Computed values

Formula, Symmetry, Case, Functional, Remark, Formation enthalpy [eV/atom]
Ca2Zr2N5, P4/mmm, -, MACE-MPA-0 (machine-learned potential), -, -0.8
Hf7Ni6, R-3m, -, SevenNet-l3i5 (machine-learned potential), -, -0.4
Sc5Co4Sn, P4/mmm, -, optPBE-vdW, -, -0.4
Mo8Ni, I4/mmm, -, OFR2, doubtful: it includes the strain energy of another functional's geometry, 0.1
UZnGa, P63/mmc, -, DFT-PBEsol, -, -0.1
Pb2MoO4, I4/mmm, -, DFT-r2SCAN, -, -1.5
TiNb4Mo5, P4/mmm, -, r2SCAN+rVV10, doubtful: it includes the strain energy of another functional's geometry, -0.1
NbTaCu2Al4, C2, -, DFT-r2SCAN, -, -0.2
RhCu3Ag2, Amm2, -, DFT-r2SCAN, -, 0.1
Ca2Zr3O8, C2/m, -, SevenNet-l3i5 (machine-learned potential), -, -3.2
P4Te3S3, Cm, -, rev-vdW-DF2, -, 0.0
Ag2PdAl3, P3m1, -, MACE-MPA-0 (machine-learned potential), -, -0.2
Sr4Te3S, Pm-3m, -, DFT-PBEsol, -, -1.8
Ti6VAl5, P2/m, -, DFT-PBEsol, -, -0.3
BaRuAs, P4/nmm, -, r2SCAN+D3(BJ), -, -0.8
W4MoN5, P-6m2, -, PET-OMat-S (machine-learned potential), -, -0.3
GaAlAs2, Pmm2, -, SOGGA11, doubtful: it includes the strain energy of another functional's geometry, -0.4
Rb2MnF4, I4/mmm, -, DFT-PBEsol, -, -2.5
W2MnRu3, P4/mmm, -, DFT-PBEsol, not the ground state, 0.1
La2TaN3O, Immm, -, DFT-r2SCAN, -, -2.0
CaCdZnSe3, Imm2, -, DFT-PBEsol, -, -0.9
LaYSi2O7, C2/c, "C2 ordered phase, 33% dissimilar pairs", AM05, doubtful: it includes the strain energy of another functional's geometry, -3.2
Ir2GeSi, P4/nmm, -, DFT-r2SCAN, -, -0.3
Zr3Nb5Si8, Pm, -, mBEEF, doubtful: it includes the strain energy of another functional's geometry, -0.6
NbCo3B2, P6/mmm, -, DFT-HSE06, -, -0.1
CS2, P-3m1, -, PET-OMAD-S (machine-learned potential), doubtful: it includes the strain energy of another functional's geometry, 1.3
WB2, R-3m, -, DFT (LDA), -, -0.4
Ag4CuIn5, P3m1, -, OFR2, doubtful: it includes the strain energy of another functional's geometry, 0.1
LuMn2Si2, I4/mmm, -, PET-OMat-S (machine-learned potential), -, -0.6
In6GaAs7, R3, -, DFT-PBEsol, -, -0.2
Pb3Hg2S4Se, R3m, -, PET-OMat-S (machine-learned potential), -, -0.3
MgTaCo2, Fm-3m, -, PET-OMat-S (machine-learned potential), -, -0.1